Simulation summary

Ta₃Ge₂ in P4/mbm, tetragonal / DFT (r2SCAN) / resistivity times mean free path along worst axis 20.8 ×10⁻¹⁶ Ω m²
ZrTa2Co9 in R-3m / DFT (r2SCAN) / log moment slope with log volume 1.45 / hydrostatic bulk modulus 180 GPa
C₁₂H₁₀Cl₂N₆O₈ in P-1, triclinic / r2SCAN + SOC / valence spin splitting 0.00 meV / valence spin splitting coefficient α 0.00 eV Å / conduction spin splitting 0.00 meV / conduction spin splitting coefficient α 0.00 eV Å
Na2CdUTe4 in P2/m / r2SCAN+rVV10 / electron mass (along a) 11 m_e / electron mass (along b) 21 m_e / electron mass (normal to the ab plane) 35 m_e
TiMnRhGe in F-43m / DFT (r2SCAN) / volume 13.1 Å³/atom
LaGeSi in Immm, orthorhombic / DFT (r2SCAN) / interband ε2 (0.5 eV) 66 / interband ε2 (0.75 eV) 42 / interband ε2 (1 eV) 25 / interband ε2 (1.25 eV) 25 / interband ε2 (1.5 eV) 26 / interband ε2 (2 eV) 17
Zn₃Au₄Sc₂ in C2/m, monoclinic / DFT (r2SCAN) / computed band gap 0.00 eV
Pd₂P₂O₇ (palladium pyrophosphate) in C2/m, monoclinic / DFT (r2SCAN) / field gradient Vzz (P) 6.03 ×10²¹ V/m² / field gradient's asymmetry (P) 0.60
In₃Ti₄Zr in P4/mmm, tetragonal / DFT (r2SCAN) / absorption of a small sphere in water (400 to 700 nm) 16 μm²/μm³ / absorption of a small sphere in water (700 to 1350 nm) 5.0 μm²/μm³
C₁₀H₂₂Br₂N₄O₂ in P-1, triclinic / r2SCAN+rVV10 shifted to the HSE06 gap / refractive index at 589 nm (at 28° from b) 1.65 / refractive index at 589 nm (at 36° from c) 1.70 / refractive index at 589 nm (at 30° from a) 1.74
Mn₃Cu₃Te₈ in R-3m, rhombohedral / DFT (r2SCAN) / sizes of spin moments (with spin-orbit coupling, Mn) 3.85 μB / net spin moment (with spin-orbit coupling) 10.30 μB per formula unit
Al₂Au₄Cu in R-3m, rhombohedral / DFT (r2SCAN) (remark: metallic, and in good metals electrons carry most of the heat) / bulk over shear modulus 4.29 / longitudinal sound speed 3.64 km/s / transverse sound speed 1.53 km/s / mean sound speed 1.74 km/s / Debye temperature 203 K / minimum lattice thermal conductivity 0.58 W/(m K)